## hydroxyl-covered monoclinic HfO2(001) with a bridging OH density of 7.6 × 10¹⁴ cm⁻², Zr atom (in C11H24N3Zr; bonded to 3 N and 2 C, and to 2 O of the surface) of reacted ZrCp(NMe2)3 (turned into C11H24N3Zr (with H from the slab, on Hf and O)), adsorbed at an areal density of 0.95/nm²
r²SCAN+rVV10 results
remark: other products may be lower
Zr-N bond length (min): 2.07 Å
Zr-N bond length (max): 2.49 Å
Zr-C bond length (min): 2.50 Å
Zr-C bond length (max): 2.63 Å
minimum adsorbate–substrate bond length d(Zr–O): 2.11 Å
Zr-O bond length to surface (max): 2.15 Å